Within r²SCAN+U+rVV10, Rb$_{2}$TlMn$_{2}$Cl$_{7}$ [I4/mmm] is found to have a mean atomic volume of 27.1 Å^3/atom.
P$_{4}$ON$_{6}$ [Pnnm] was studied in r2SCAN meta-GGA, where its mean atomic volume equals 13.0 Å^3/atom.